Computed values

With DFT-r2SCAN, we obtain for orthorhombic Bi3GaS6 in Cmc2_1 a volume of 24.8 Å³ per atom.
With DFT-r2SCAN, we obtain for a (20-1) slab of monoclinic Co5Ir3 in C2/c an adsorption energy of H by r2SCAN of -0.656 eV.
Calculations on the (10-11) surface of PrAg3Te3 in R-3 with DFT-r2SCAN yield a surface energy of 0.31 J/m².
With DFT-r2SCAN, we obtain for a (102) slab of tetragonal Re3Fe in I4/mmm a surface energy of 3.19 J/m².
With DFT-HSE06, we obtain for Pb3TiO5 in P21 a calculated least direct gap of 3.81 eV.
Calculations on interstitial Ne in rock-salt CrN in Fm-3m with DFT-r2SCAN yield a volume that one added Ne atom takes up of 16.4 Å³ and a change of the cell's net moment with one Ne atom added of 0.00 μB.
Calculations on cubic Y4Ge3 in I-43d with revTPSS yield a net moment of 0.00 μB per atom.
Calculations on a (10-10) slab of hexagonal Y3GeN2 in P6_3/mmc with r²SCAN+rVV10 yield a work function of 2.66 eV.
Calculations on CuSnF6 in P-1 with r²SCAN+rVV10 yield a shear modulus of 25 GPa and a Young's modulus of 61 GPa.
Calculations on the (100) surface of CaPtSi in P213 with DFT-r2SCAN yield a work function of 3.60 eV.
With DFT-HSE06, we obtain for orthorhombic Ba5Ga6O14 in Cmc2_1 a calculated band gap of 4.57 eV.
With DFT-PBEsol, we obtain for trigonal AlGeO3 in P-31m a volume of 11.7 Å³ per atom.